Computed values

crystal  space group  case  theory  remark  result
clean MgO(100) slab  -  surface Mg atom (bonded to 5 O; 2.2 Å below the adsorbate-free surface's top heavy atom) beside intact adsorbed Mo(CO)6, adsorbate coverage of 0.71 per nm²  PBEsol ΔSCF on r²SCAN+rVV10 geometries  its lab check passed, but had no case like this; a bond of the surface opens  core-level Mg 2p3/2 binding-energy shift (relative to the substrate's own line) 0.44 eV
SiF<sub>2</sub>(ads) on the mixed Mo–Si termination of tetragonal MoSi<sub>2</sub>(110)  -  -  detailed balance with unit sticking on optB88-vdW//rev-vdW-DF2  the same calculation in rev-vdW-DF2 missed its lab check on binding energies  log10 of the desorption rate constant in s⁻¹ (200 °C) -4.9; log10 of the desorption rate constant in s⁻¹ (300 °C) -1.3; log10 of the desorption rate constant in s⁻¹ (400 °C) 1.3
α-Al2O3  R-3c  C on O's site next to Zn on Al's site, charge +2, spin 1/2, about C1 symmetry, nucleus: C with 2 O at 1.41 to 1.42 Å, 1 Zn at 2.11 Å and 1 Al at 2.18 Å, part of the defect and with the most spin  PBEsol on HSE06 geometries  -  isotropic ¹³C hyperfine coupling a 83.4 MHz; axial ¹³C hyperfine coupling b (A∥ = a + 2b) 63.0 MHz; net spin on the atom (in its Voronoi cell) 0.544 electrons
reaction CoCp2* → Co(cyclo[CCHCHCHCH])(Cp)* + H* on Co/Si-terminated CoSi(100) precovered with 2.6 N(CH3)2 per nm²  -  1.56 nm² surface supercell  harmonic transition-state theory on RPBE//rev-vdW-DF2  any barrier to entering the layer is left out; may be too fast, as any rise to the separated fragments isn't counted  log10 of the reaction probability per collision from the gas (300 °C, if the layer doesn't block it) -15.6
hexagonal La2O3  P-3m1  Al on La's site next to a vacancy of O, charge 0, at a 4-fold site of O, C1 but nearly Cs symmetry  DFT (r2SCAN)  -  mean distance from Al to 3 O neighbours (for the defect's Al) 1.850 Å; net spin moment 0 μB
InGaZnO<sub>4</sub> (IGZO)  P2/m, #10  nitrogen–vacancy complex (N<sub>O</sub>–V<sub>Zn</sub>), cation-ordered structure, O site coordinated by 2 Ga + 2 Zn (mean distance 1.99 Å), total magnetic moment 2 μB for q = +1 and 1 μB for q = 0  DD-r²SCAN  one charge is never the lowest (negative U); such values missed their lab check  vertical photoionization energy (electron release from charge 0) 2.58 eV; vertical emission energy if radiative (hole capture at charge 0) 1.50 eV
SiO<sub>2</sub>-covered 4H-SiC(11-20)  -  Si atom (bonded to 4 C at 1.87 to 1.95 Å; 3.0 Å from the defect's centre; 3.8 Å into the 4H-SiC from the interface) at a Si vacancy (charge -1; spin moment 1 μB; 2.2 Å into the 4H-SiC from the interface) in a stack  HSE06 ΔSCF  atoms' shifts narrowly missed their lab check; one small model of the interface; the mean of any spin-split line; includes a wider rearrangement of the stack; atoms move off their sites; the frozen core made Si's shifts 12% too large in test molecules  core-level Si 2p binding-energy shift (relative to the same atom without the defect) -0.32 eV
Y solute at the Cu(111)∥bcc-Ta(110) CSL interface  -  1 solute per 0.78 nm², 14:10 surface unit cell match, twist angle 10.2°, Ta strain 3.1% and -2.7%  DFT (r2SCAN)  this method missed its lab check; an idealized interface, with no sites tried inside the Ta; the conductor would break within itself first  Rice-Wang change in the work of separation per solute atom (negative if embrittling) (solute on the Ta fracture surface) -0.72 eV; change in the work of separation per area (solute on the Ta fracture surface) -0.15 J/m²
Co  P63/mmc  C trapped at a vacancy, ferromagnetic  PBEsol on rescaled RPBE geometries  not checked against measurements  log10 of the vacancies per host atom needed to trap half of the C (100 °C) -6.0; log10 of the vacancies per host atom needed to trap half of the C (400 °C) -3.8; log10 of the vacancies per host atom needed to trap half of the C (800 °C) -2.7
a shorted capacitor of wurtzite Al0.67Sc0.33N (0001) between Ti-ended TiN(111) electrodes  -  8 cation planes thick, ordered alloy with zigzag chains of the rarer cation, rock-salt TiN strained to fit the film, abrupt single-domain model, with Sc in place of all the outermost cations at its top interface, at the bottom electrode  RPBE on r²SCAN+rVV10 geometries  the same calculation in r2SCAN+rVV10 missed its lab check; the electrode is strained by up to 5.6%; carriers spilled into the film in r2SCAN+rVV10, so barriers and fields reflect a pinned band edge, not the interface; includes any change in the interface's bonding  change in the electron barrier on polarization switching (pointing away from the electrode minus toward it) -1.25 eV
gas-phase dissociative ionization e⁻ + Y(NH2)(OEt)2 → Y(NH2)(OEt)⁺ + OEt + 2 e⁻  -  -  r²SCAN-D4//ωB97X-D3(BJ)  not checked against measurements; a structure keeps a stray imaginary mode  thermochemical threshold energy at 0 K 9.91 eV
O interstitial near the amorphous HfO<sub>2</sub>/amorphous Al<sub>2</sub>O<sub>3</sub> interface  -  1.7 Å deep in the a-Al<sub>2</sub>O<sub>3</sub> layer measured from interface 1, with bonds to 2 Al and 1 Hf when charged +2, and to 3 Al when charged -2  TASK  one site in one model; includes a wider rearrangement of the stack; its depth differs with its charge; the same calculation in HSE06 missed its lab check  effective correlation energy U (charge -1) -0.58 eV
β-Si<sub>3</sub>N<sub>4</sub>(0001) (NH<sub>2</sub>: 6.0 nm⁻², NH: 6.0 nm⁻²)  -  band of the C-C stretch of CH bonded to two C and Ru (mixed with the skeletal bend at CH bonded to two C and Ru; C-C stretch of CH2 bonded to two C; the lower in wavenumber of 2 such; one mode per cell) at the reacting site after the step Ru(chd)(CO)3 → Ru(chd)(CO)2* + CO (chd = 1,3-cyclohexadiene), 1.5 nm² supercell  r²SCAN+rVV10  such values missed their lab check in r2SCAN+rVV10; the product may have lower forms  harmonic wavenumber 1011 cm-1
bare (-111) surface of monoclinic HfO<sub>2</sub>  -  Cl atom (in Cl3Ti; bonded to Ti) of the adsorbed product of the step TiCl3* → TiCl2* + Cl* (earlier: TiCl4 dissociates at its bond to Cl), adsorbate coverage of 0.76 per nm²  PBEsol ΔSCF on r²SCAN+rVV10 geometries  not checked against measurements; the product may have lower forms  core-level Cl 2p3/2 binding-energy shift (relative to Cl bonded to Ti in gaseous TiCl4) -2.04 eV
(Li, Ti) co-doped layered hexagonal GaN with 12.5% Li and 25% Ti on the cation sites, layers held flat  -  unstressed, disorder represented by a single Ga<sub>30</sub>Ti<sub>12</sub>Li<sub>6</sub>N<sub>48</sub> quasirandom cell  DFT-LDA  not checked against measurements  lattice constant a 3.341 Å; lattice constant c 4.439 Å
a-InZnO (In:Zn = 1:5)  -  Zn atom (bonded to 4 O; 2.85 Å from the defect) at two interstitial H from a split H2 (charge 0; as one H on metal and a hydroxyl; the metals nearest to either H are Zn at 1.6 Å, Zn at 2.4 Å, Zn at 2.5 Å, In at 2.6 Å and In at 2.7 Å)  DFT (r2SCAN)  not checked against measurements; a learned potential made the glass; includes a lasting rearrangement of the glass; with the core hole its sign may differ  initial-state Zn 1s binding-energy shift (relative to its element's mean in the defect-free film) -0.29 eV; initial-state Zn 1s binding-energy shift (relative to the same atom without the defect) -0.43 eV
substitutional Zn on an Hf site near the amorphous HfO<sub>2</sub>/amorphous InGaZnO<sub>4</sub> interface  -  2.6 Å into amorphous HfO<sub>2</sub> from interface 2, site bonded to 6 O, E<sub>F</sub> at the VBM of amorphous InGaZnO<sub>4</sub>, vs hcp Zn and hcp Hf  hybrid DFT (HSE06)  one site in one model; includes a wider rearrangement of the stack; not converged with the cell's size; a hybrid's energy for a metal is a doubtful reference; not checked against measurements  formation energy (charge +2) 6.63 eV; formation energy (charge +1) 7.15 eV
RuSi  Pm-3m  Ir migration by the vacancy mechanism, on Ru's site, paired with a vacancy of Ru  RPBE on r²SCAN geometries  not checked against measurements; an upper bound; activation energies built on it missed their lab check  migration barrier (in all three dimensions) 3.71 eV; top of the highest hop in which the guest moves (above the lowest guest-vacancy pair) 3.50 eV
w-Al<sub>0.75</sub>Sc<sub>0.25</sub>N with 6.25% Si and 2.08% compensating vacancies on the cation sublattice  -  -1% biaxially strained (0001) film, disorder represented by a single Al<sub>32</sub>Sc<sub>12</sub>Si<sub>3</sub>N<sub>48</sub> SQS, concerted polarization flip through the flat-layered hexagonal structure  DFT-LDA  not checked against measurements  switching barrier 308.4 meV per formula unit; energy of the reversed state relative to the start, with the dopants left in place -2.2 meV per formula unit; spontaneous polarization (half the charge switched along c) 122.5 μC/cm²
α-cristobalite SiO<sub>2</sub>(101) surface with 4.9 single silanol groups per nm²  -  C atom (in C6H17N3Zr; bonded to 2 H and N) of the adsorbed product of the step O-Zr(NMe2)3* + H → O-Zr(NMe2)2(NMeCH2)* + H2 (earlier: Zr(NMe2)4 binds at O-H and loses NMe2 as HNMe2), adsorbate coverage of 0.61 per nm²  HSE06 ΔSCF on r²SCAN+rVV10 geometries  its lab check passed, but had no case like this; the product may have lower forms; about the mean of a spin-split line  core-level C 1s binding energy (from the vacuum level of the adsorbate-free surface, calibrated to one measured line) 289.55 eV
W2C  P-31m  N trapped at a vacancy of W, N next to 5 W and 2 C  r²SCAN+rVV10 on rescaled r²SCAN geometries  not checked against measurements; the lowest interstitial has a host atom off its site, which may take a high barrier to reach; in the undisturbed crystal it would dissolve less, bind to vacancies more strongly and perhaps move faster  binding energy of interstitial N to the vacancy (positive if they attract, without zero-point energy) 0.96 eV; binding energy of interstitial N to the vacancy (positive if they attract, with zero-point energy from r2SCAN) 0.96 eV
bare C54-TiSi2(001)  -  C atom (bonded to 2 H, N and C; one of 6 alike) of intact adsorbed Ta(NtBu)(NEt2)3, coverage 0.64 per nm²  RPBE ΔSCF on r²SCAN+rVV10 geometries  not checked against measurements; the thin slab distorts; the surface is metastable, as it has a lower form; partly dissociated, with a bond stretched by over 18%; at best metastable, as a reacted form is lower; a bond of the surface opens  core-level C 1s binding-energy shift (relative to C bonded to 2 H, N and C in gaseous Ta(NtBu)(NEt2)3, a mean over 6 such atoms, after adding the adsorbate-free surface's work function) -1.50 eV
Ni<sub>2</sub>Si (dinickel silicide)  Pnma, #62  iron diffusion by exchange with a vacancy, Ni sublattice, paired with V_Ni, lattice parameters b < a < c  DFT (r2SCAN)  this method missed its lab check  activation energy of diffusion at a fixed vacancy concentration 1.26 eV
diamond-cubic germanium  Fd-3m, #227  cobalt substitutional, q = -2, S = 3/2, near-Td symmetry, experimental lattice parameters  hybrid DFT (HSE06)  -  net spin on all the Co atoms 2.44 electrons; net spin on all the Ge atoms 0.56 electrons
cubic yttria  -  aluminum–vacancy complex (Al<sub>Y</sub>–V<sub>O</sub>), charge -1, spin 1/2, on the Y site with 6 O at a mean 2.28 Å, about C1 symmetry, nucleus: O with 4 Y at 2.25 to 2.34 Å, 4.35 Å from the atom with the most spin  PBEsol on HSE06 geometries  -  isotropic ¹⁷O hyperfine coupling a -6.54 MHz; axial ¹⁷O hyperfine coupling b (A∥ = a + 2b) -1.18 MHz; quadrupole coupling eQVzz/h of ¹⁷O -0.79 MHz; net spin on the atom (in its Voronoi cell) 0.027 electrons
amorphous In-Ga-Zn-O (In:Ga:Zn = 3:1:1)  -  In atom (bonded to 6 O; 3.45 Å from the defect) at interstitial H (charge -1; as H on metal; nearest metals Ga at 1.8 Å, In at 1.9 Å, Zn at 3.0 Å, In at 3.4 Å and In at 3.4 Å)  DFT (r2SCAN)  not checked against measurements; a learned potential made the glass; usually not the lowest form at this charge; without the cell's charged background, about 0.2 eV higher per unit of positive charge; with the core hole its sign may differ  initial-state In 1s binding-energy shift (relative to its element's mean in the defect-free film) -0.59 eV; initial-state In 1s binding-energy shift (relative to the same atom without the defect) 0.04 eV
BiSbTe<sub>3</sub>  P2/m, #10  rhenium atom occupying a bismuth lattice site, ordered alloy  r²SCAN+rVV10 with HSE06 band edges  this method missed its lab check  highest stable charge 1 e
bare Mo(110) surface  -  band of the antisymmetric C-H stretch of CH3 bonded to C (4 modes per cell) at the reacting site after the step Ru(dmbd)(CO)3 → Ru(dmbd)(CO)2* + CO* (dmbd = 2,3-dimethylbutadiene), 1.1 nm² supercell  r²SCAN+rVV10  the product may have lower forms  mean length of the stretching bonds 1.093 Å; Cartesian force constant between the bond's two atoms (along the bond) 29.8 eV/Å²
amorphous Ga-Zn oxide (Ga:Zn = 5:1)  -  O atom (bonded to 3 Ga; 2.49 Å from the defect) at an O vacancy with one H 4.0 Å away (charge +1; as H on metal; the missing O was bonded to 3 Ga; the metals nearest to the vacant site are Ga at 1.7 Å, Ga at 2.1 Å, Ga at 2.4 Å, Ga at 3.0 Å and Ga at 3.4 Å)  DFT (r2SCAN)  not checked against measurements; a learned potential made the glass; includes a lasting rearrangement of the glass; without the cell's charged background, about 0.2 eV higher per unit of positive charge; with the core hole its sign may differ  initial-state O 1s binding-energy shift (relative to its element's mean in the defect-free film) -0.01 eV; initial-state O 1s binding-energy shift (relative to the same atom without the defect) 0.50 eV
gaseous ZnCl(O2CH)  -  name: chloro(formato)zinc  G0W0@ωB97X-D3(BJ)//ωB97X-D3(BJ)  not checked against measurements  binding energy of occupied level 8 (counted from the highest, with levels of like energy grouped) 16.5 eV; binding energy of occupied level 9 (counted from the highest, with levels of like energy grouped) 17.3 eV; binding energy of occupied level 10 (counted from the highest, with levels of like energy grouped) 18.6 eV; binding energy of occupied level 11 (counted from the highest, with levels of like energy grouped) 18.7 eV; binding energy of occupied level 12 (counted from the highest, with levels of like energy grouped) 18.9 eV; binding energy of occupied level 13 (counted from the highest, with levels of like energy grouped) 21.2 eV
anatase TiO2  I41/amd  Al on Ti's site next to Y on Ti's site, in its lowest form at each charge  hybrid DFT (HSE06)  not checked against measurements  lowest principal value of the elastic dipole (positive if it expands the crystal) (charge -2, Fermi level at the valence band top) 13.3 eV; middle principal value of the elastic dipole (positive if it expands the crystal) (charge -2, Fermi level at the valence band top) 19.5 eV; highest principal value of the elastic dipole (positive if it expands the crystal) (charge -2, Fermi level at the valence band top) 20.4 eV
one N atom on free-standing monolayer 1H-MoS<sub>2</sub> with two S vacancies, one in each face and as close as they can be  -  at the transition state for permeation  rev-vdW-DF2 on r²SCAN+rVV10 geometries  bonds of the sheet break open  net spin moment 1 μB